1. MoPt (P4/mmm): EAM (force field) lowest zone-center optical phonon frequency (negative if imaginary) 101.3 cm^-1